| formula | symmetry | case | experimental value | theory | remark | result |
|---|---|---|---|---|---|---|
| RuTe5 | Cmmm | at 1.5 GPa | - | rVV10 | - | theoretical energy band gap 0.00 eV |
| Al2InS3 | C2/m, monoclinic | - | - | rVV10 | - | theoretical energy band gap 1.46 eV |
| Br6HfTl2 | C2/m, monoclinic | - | - | HSE06 | - | mass density 5.575 g/cm^3; average nearest-neighbor distance ⟨dNN⟩ 2.797 Å; lattice parameter along the a axis 13.14 Å; unit-cell edge length b 7.580 Å; c lattice constant 7.795 Å; conventional-cell β 125.1 deg |
| NbPd6Ga | P4/mmm | - | - | LDA | doubtful: it includes the strain energy of another functional's geometry | E_form -0.53 eV/atom |
| chalcopyrite CdSnAs2 | I-42d | - | band gap 0.26 eV (chalcopyrite, 0 K) | TASK | - | theoretical energy band gap 0.39 eV |
| PbRb2S3SeTh | Pm, monoclinic | - | - | HSE06 | - | theoretical minimum direct band gap 2.787 eV; shear modulus (VRH average) 20.88 GPa; modulus of elasticity (Hill average) 52.57 GPa; VRH Poisson's ratio 0.259; longitudinal sound speed in the polycrystalline material 3.503 km s⁻¹; shear sound speed (polycrystalline) 1.999 km s⁻¹ |
| CORu2 | R3m, rhombohedral | - | - | OFR2 | - | E_form 0.11 eV/atom |
| AgCuScSi | F-43m, cubic | - | - | PBEsol | - | E_form -0.25 eV/atom |
| FeNb5 | P4/mmm, tetragonal | biaxially strained by +1.6% in the (001) plane, cell otherwise fixed | - | r²SCAN+rVV10 | - | magnetic moment 0.11 μB per atom |
| Al5PtTaTi | Pmm2, orthorhombic | - | - | PET-OMat-S (machine-learned potential) | - | E_form -0.49 eV/atom |
| Cd5La | P6/mmm, hexagonal | - | - | LDA | - | atomic volume 22.3 Å^3/atom |
| Al2Co3Tl | P4/mmm, tetragonal | - | - | HSE06 | - | c33 264.8 GPa; c44 82.32 GPa; VRH Poisson's ratio 0.266; longitudinal sound speed in the polycrystalline material 5.546 km s⁻¹; shear sound speed (polycrystalline) 3.134 km s⁻¹; θD^el 445.4 K |
| Cu2MnPt | I4/mmm, tetragonal | - | - | SevenNet-0 (machine-learned potential) | - | atomic volume 13.6 Å^3/atom |
| H6Na3V | R-3, rhombohedral | - | - | HSE06 | doubtful: the run may have ended in a false, metastable or unconverged electronic or spin state; without LO-TO splitting | highest-frequency Γ mode without LO–TO splitting 1653 1/cm |
| ordered In0.5Ga0.5Sb | P3m1, trigonal | - | - | PET-OMAD-S (machine-learned potential) | without LO-TO splitting | highest-frequency Γ mode without LO–TO splitting 197 1/cm |
| Al4BrClI2S4 | P1, triclinic | - | - | MACE-MPA-0+D3(BJ) (machine-learned potential) | - | atomic volume 28.7 Å^3/atom |
| S3SeTe2Y4 | C2, monoclinic | - | - | PBEsol | - | E_form -1.86 eV/atom |
| AlIn2Pd9 | Immm, orthorhombic | +2.4% (001) biaxial strain | - | PBEsol | - | atomic volume 15.4 Å^3/atom |
| CdO6SeTi | P312, trigonal | - | - | HSE06 | without LO-TO splitting | highest-frequency Γ mode without LO–TO splitting 725 1/cm |
| PtTa | P4/mmm, tetragonal | - | - | PBEsol | without LO-TO splitting | highest-frequency Γ mode without LO–TO splitting 162 1/cm |
| Al2Mo3Ru3 | R32, rhombohedral | - | - | PBEsol | - | density of states N(E) averaged over approximately EF ± 0.2 eV 0.802 states/eV per atom; shear modulus (VRH average) 93.92 GPa; modulus of elasticity (Hill average) 249.8 GPa; c11 357.3 GPa; c12 180.6 GPa; c13 193.4 GPa |
| Mg4SeTe3 | R3m | on the lattice of Mg4STe3 | - | DD-r²SCANH+SOC | - | theoretical minimum direct band gap 3.404 eV |
| BRu | P-6m2, hexagonal | +1.2% (11-20) biaxial strain | unstrained BRu (WC type, P-6m2): a = 2.852, c = 2.855 Å | r2SCAN | - | lattice parameter along the a axis 2.877 Å; c lattice constant 2.879 Å; mass density 9.088 g/cm^3; average nearest-neighbor distance ⟨dNN⟩ 2.189 Å; shortest Ru–X distance (X in the first shell) 2.189 Å; first-shell Ru bond distance (max.) 2.200 Å |
| Ge2SSn2Te3 | R3m, rhombohedral | - | - | SevenNet-0 (machine-learned potential) | - | lowest ω_opt(Γ) (< 0 if imaginary) 30.05 1/cm |